{"compound": "Li-Mg-Pb-Sn compound Li₄Mg₂PbSn", "space_group": "#166", "system": "neutral Sn vacancy (VSn), 32-atom cell, from the pure elements", "method": "DFT (PBE)", "remark": "doubtful", "ΔE_f [eV]": 1.98}
{"compound": "MoAl5", "space_group": "P-1", "system": "neutral Al vacancy (next to 10 Al and 2 Mo), 36-atom cell, Mo-rich", "method": "DFT (r2SCAN)", "ΔE_f [eV]": 0.89}
{"compound": "Sn₂Ge₅Si₅", "space_group": "#156", "system": "neutral Ge vacancy (VGe) (site 1 of 5), 36-atom cell, from the pure elements", "method": "MACE-MPA-0 (machine-learned potential)", "ΔE_f [eV]": 2.51}
{"compound": "ordered AlP₀.₅As₀.₅", "space_group": "#6", "system": "neutral Al vacancy (VAl) (site 2 of 6), 24-atom cell, from the pure elements", "method": "DFT (r2SCAN)", "remark": "doubtful: the cell, or its vacuum, may be too small for this result", "ΔE_f [eV]": 3.87}
{"compound": "HfNbCN", "space_group": "#160", "system": "neutral N vacancy (VN), 28-atom cell, from the pure elements", "method": "MACE-MPA-0 (machine-learned potential)", "ΔE_f [eV]": 2.57}
{"compound": "magnesium nickel phosphide (Mg₂Ni₃P)", "space_group": "#166", "system": "neutral P-on-Mg antisite defect (PMg), 24-atom cell, from the pure elements", "method": "PET-OMAD-S (machine-learned potential)", "ΔE_f [eV]": 0.75}
{"compound": "indium telluride (In₂Te₃)", "space_group": "#71", "system": "neutral Te vacancy (VTe) (site 4 of 4), 30-atom cell, In-rich", "method": "PET-MAD-S 1.6 (machine-learned potential)", "ΔE_f [eV]": -1.12}
{"compound": "Si4C3Ge", "space_group": "Amm2", "system": "neutral Ge-on-C antisite (site 2 of 2), 32-atom cell, from the pure elements", "method": "PET-OMAD-S (machine-learned potential)", "ΔE_f [eV]": 1.16}
{"compound": "AgHgAsS₃", "space_group": "#9", "system": "neutral Hg vacancy (VHg), 36-atom cell, from the pure elements", "method": "DFT (r2SCAN)", "ΔE_f [eV]": 2.16}
{"compound": "Ti-Nb-Al compound TiNbAl₆", "space_group": "#12", "system": "neutral interstitial H (Hᵢ), 24-atom cell, from the pure elements", "method": "DFT (LDA)", "ΔE_f [eV]": 0.04}
{"compound": "Ga₆PAs₂Sb₃", "space_group": "#6", "system": "neutral Ga vacancy (VGa) (site 5 of 6), 24-atom cell, from the pure elements", "method": "PW91", "remark": "doubtful: it includes the strain energy of another functional's geometry", "ΔE_f [eV]": 1.30}
{"compound": "chalcopyrite AgInSe₂", "space_group": "#122", "system": "neutral Ag vacancy (VAg), 32-atom cell, from the pure elements", "method": "r2SCAN+D3(BJ)", "remark": "doubtful: it includes the strain energy of another functional's geometry", "ΔE_f [eV]": 1.07}
{"compound": "cobalt palladium silicide (Co₃PdSi₄)", "space_group": "#146", "system": "neutral Pd-on-Si antisite defect (PdSi) (next to 6 Co, 1 Pd and 6 Si), 32-atom cell, from the pure elements", "method": "DFT (PBEsol)", "ΔE_f [eV]": 0.67}
{"compound": "Laves phase CsBi₂", "system": "neutral Cs vacancy (VCs), 24-atom cell, Cs-rich", "method": "SevenNet-l3i5 (machine-learned potential)", "ΔE_f [eV]": 1.19}
{"compound": "magnesium zinc oxide (MgZn₅O₆)", "space_group": "#156", "system": "neutral O vacancy (VO) (site 1 of 6), 36-atom cell, from the pure elements", "method": "MACE-MPA-0 (machine-learned potential)", "ΔE_f [eV]": 4.22}
{"compound": "potassium lithium titanium oxide (KLiTi₄O₈)", "space_group": "#216", "system": "neutral O vacancy (VO) (4-fold site), 28-atom cell, from the pure elements", "method": "vdW-DF-C09", "remark": "doubtful: it includes the strain energy of another functional's geometry", "ΔE_f [eV]": 6.42}
{"compound": "Al-Sn compound Al₃Sn", "space_group": "#139", "system": "neutral Al vacancy (VAl) (site 1 of 2), 32-atom cell, Al-rich", "method": "PBE+D3(BJ)", "remark": "doubtful: it includes the strain energy of another functional's geometry", "ΔE_f [eV]": -0.05}
{"compound": "Bi₃SbTe₆", "space_group": "#1", "system": "neutral Te vacancy (VTe) (site 2 of 6), 30-atom cell, from the pure elements", "method": "PET-OMat-S (machine-learned potential)", "remark": "doubtful: it includes the strain energy of another functional's geometry", "ΔE_f [eV]": 1.71}
{"compound": "TaNbW2S8", "space_group": "Imm2", "system": "neutral S vacancy (site 2 of 4), 24-atom cell, from the pure elements", "method": "DFT (r2SCAN)", "remark": "doubtful: it includes the strain energy of another functional's geometry", "ΔE_f [eV]": 2.45}
{"compound": "fluorite-type LuH2", "space_group": "Fm-3m", "system": "neutral Lu vacancy, 24-atom cell, H-rich", "method": "DFT (PBE)", "remark": "doubtful: it includes the strain energy of another functional's geometry", "ΔE_f [eV]": 1.03}
{"compound": "Ni-Au-Cu-Sn compound Ni₄AuCuSn₂", "space_group": "#166", "system": "neutral Ni-on-Sn antisite defect (NiSn), 32-atom cell, from the pure elements", "method": "PET-OMat-S (machine-learned potential)", "ΔE_f [eV]": 1.06}
{"compound": "MgZnO2", "space_group": "C2/m", "system": "neutral Mg vacancy, 48-atom cell, from the pure elements", "method": "PET-OMat-S (machine-learned potential)", "ΔE_f [eV]": 6.77}
{"compound": "MgCd₅S₃Te₃", "space_group": "#6", "system": "neutral S vacancy (VS) (next to 4 Cd), 24-atom cell, from the pure elements", "method": "DFT (PBEsol)", "remark": "doubtful: it includes the strain energy of another functional's geometry", "ΔE_f [eV]": 3.24}
{"compound": "copper indium aluminum oxide (Cu₂InAlO₄)", "space_group": "#164", "system": "neutral Cu-on-In antisite defect (CuIn), 32-atom cell, from the pure elements", "method": "SevenNet-l3i5 (machine-learned potential)", "ΔE_f [eV]": 2.16}
{"compound": "copper indium gallium telluride (Cu₂InGaTe₄)", "space_group": "#82", "system": "neutral In vacancy (VIn), 32-atom cell, from the pure elements", "method": "DFT (LDA)", "remark": "doubtful: it includes the strain energy of another functional's geometry", "ΔE_f [eV]": 1.91}
{"compound": "alpha-LiAlO₂", "space_group": "#166", "system": "neutral interstitial H (Hᵢ), 28-atom cell, from the pure elements", "method": "DFT (PBEsol)", "ΔE_f [eV]": 3.61}
{"compound": "In₂AlN₂P", "space_group": "#8", "system": "neutral In vacancy (VIn) (site 3 of 4), 36-atom cell, from the pure elements", "method": "vdW-DF-cx", "remark": "doubtful: it includes the strain energy of another functional's geometry", "ΔE_f [eV]": 3.75}
{"compound": "Ti2CoAl3", "space_group": "Pmm2", "system": "neutral Al vacancy (site 5 of 6), 48-atom cell, from the pure elements", "method": "MACE-MPA-0 (machine-learned potential)", "ΔE_f [eV]": 2.49}
{"compound": "Ti₅CN₄", "space_group": "#12", "system": "neutral Ti vacancy (VTi) (next to 6 N), 30-atom cell, from the pure elements", "method": "DFT (r2SCAN)", "remark": "doubtful: it includes the strain energy of another functional's geometry", "ΔE_f [eV]": 3.30}
{"compound": "hafnium zirconium sulfide (HfZr₂S₆)", "space_group": "#164", "system": "neutral interstitial O (Oᵢ), 36-atom cell, from the pure elements", "method": "MACE-MPA-0+D3(BJ) (machine-learned potential)", "ΔE_f [eV]": -1.64}
{"compound": "hafnium sulfide (Hf₂S)", "space_group": "#194", "system": "neutral S vacancy (VS), 24-atom cell, Hf-rich", "method": "PW91", "remark": "doubtful: it includes the strain energy of another functional's geometry", "ΔE_f [eV]": 0.82}
{"compound": "Ti3Se4", "space_group": "P63/m", "system": "neutral Ti vacancy, 28-atom cell, Ti-rich", "method": "DFT (PBE)", "ΔE_f [eV]": 2.40}